DFT results

The (0001) facet of HgP2 [R3m] (top layer P, then P and Hg, from the bulk band edges) was studied in HSE, where its electron affinity (EA) equals 4.61 eV.